## Mn2VOF5 in Pmn21, no. 31
r²SCAN+U results
V/N: 12.5 Å³ per atom

## CsCrF4 in P-62m, no. 189
DFT-r2SCAN results
largest site-resolved magnetic moment: 2.33 Bohr magnetons
magnetization: 0.00 T
energy advantage of parallel spin alignment over the best alternative arrangement: -21 meV per magnetic atom

## Sc2Mn3Al4 in I4/mmm
DFT-r2SCAN results
G: 50 GPa
elastic modulus: 126 GPa

## Gd3(BO3)S3 in P-1, no. 2
DFT-PBE results
formation energy: -2.58 eV per atom